{"formula": "Ba2HgO2Br2", "sg": "C2/m", "xc": "PBEsol", "V/N [Å³/atom]": 25.6}